{"formula": "gallium arsenide GaAs", "case": "nearest-neighbor Ga(As)–V(As) pair, charge 0, spin 1/2, about C1 symmetry, nucleus: As with 4 Ga at 2.45 to 2.50 Å, 4.12 Å from the atom with the most spin", "xc": "r2SCAN on HSE06 geometries", "remark": "the isotropic part lacks core polarization; in a test radical the isotropic part was over 25% off the all-electron value", "isotropic ⁷⁵As hyperfine coupling a [MHz]": 70.0, "axial ⁷⁵As hyperfine coupling b (A∥ = a + 2b) [MHz]": 23.0}